DFT results

Task: estimate the r2SCAN meta-GGA result for the Sb primary knock-on atom (PKA) in antimony tritelluride (tetradymite, 6 Te neighbours, 140 atoms, 0 K, r2SCAN+rVV10 lattice, kick direction [-0.38 -0.62 1 0.15], 31° off the nearest bond, impact parameter 1.5 Å at the Te atom 2.6 Å downstream, one simulation after a 7.57 eV kick) (remark: not checked against measurements).
Answer: trajectory's peak potential energy above that of the defect-free crystal 5.70 eV